Computed values

With r2SCAN+rVV10 with independent particles and HSE06's gap, where absorption reaches 1 per μm, we obtain for RbNi(SeH)Se (#11) (gap: HSE06, wavelength: 510, thickness: 500) (remark: by direct transitions alone, 0.17 eV above the indirect gap) a photon energy at which absorption reaches 1 per μm of 2.29 eV.